Task: estimate the r2SCAN meta-GGA result for the (101) surface of anatase TiO2 [I41/amd] (10.5 Å film).
Answer: electron affinity χ 4.89 eV
Experiment gives TiO2 (anatase, I41/amd) an electron affinity of 3.9 eV.

Task: estimate the HISS result for a 2D slab of YHBrI [No. 186] (2 layers).
Answer: computed lowest direct bandgap 4.691 eV

Q: What does DFT (PBEsol) give for In₃AlP₂Sb₂ [No. 38]?
A: The incompressibility is 56 GPa.

Q: What does r2SCAN meta-GGA give for Co₃Pt₂Ni₃ [No. 47]?
A: The DOS near EF (about ±0.4 eV) is 0.866 states/eV per atom, the spin polarisation near the Fermi level is -68.96 % and the largest single-site spin moment (m_max) is 2.107 μ_B.

Q: What does HSE06 hybrid DFT give for ZrRu2SiGe [I4mm]?
A: The heat of formation is -0.80 eV atom⁻¹.

Task: estimate the DFT (PBEsol) result for the HfTa₂Ge₂ (100) surface [No. 127] (3.5 Å film).
Answer: E_vac − EF 4.51 eV

Q: What does r2SCAN meta-GGA give for Mn substituting for Bi (site 2 of 2) in Ba8Bi5Te [I-4] (1 in 10)?
A: The a-axis length is 10.67 Å, the unit-cell parameter c is 10.71 Å, the doped-site bond distance d_avg, averaged over the 8 nearest neighbours is 3.871 Å and the per-atom volume change ΔV/V0 is 0.777 %.

Q: What does SevenNet-0 (machine-learned potential) give for scandium orthoniobate [No. 88]?
A: The cell volume per atom is 11.4 A^3/atom.